First-principles data

Mg4MnTe4Se (I-4); r²SCAN+rVV10; density ρ 3.92 g/cm³; energy relative to the most stable decomposition products 21 meV per atom; cohesive energy of the solid 3.35 eV atom⁻¹
rhombohedral Cs₂TiTe₃O₁₂ (R3̄m); DFT (r2SCAN); clamped-ion permittivity ε_∞ computed with the r2SCAN functional 4.04
orthorhombic CsBa₂As₅ (Cmc2₁); r²SCAN+rVV10; mean atomic volume 31 Å³ per atom
triclinic Fe₂GeO₅ (P1̄); r²SCANh; computed electronic band gap 2.4 eV